Simulation summary

Within HSE06 on r2SCAN geometries, MgZnO2, Pmc2₁ phase, with 6.25% of Zn replaced by Mo (1.3 × 10^21 cm^-3) (ordered alloy, periodic array of neutral dopants, at the undoped r2SCAN lattice, site symmetry 1, no spin-orbit coupling) (remark: not checked against measurements; another form is close in energy, and other methods may prefer it) is found to have an ε̄_d(min) − EV of the Mo d level in the conduction band, minority spin of 6.73 eV, a minority-spin Mo d resonant band minimum in the conduction band relative to the VBM of 6.19 eV, a top of the spin-minority Mo d states lying in the conduction band relative to the valence band maximum of 7.15 eV, an occupancy of the minority-spin Mo d level in the conduction band of 0.0 % and a Mo projection of the minority-spin Mo d-like band in the CB of 63 %.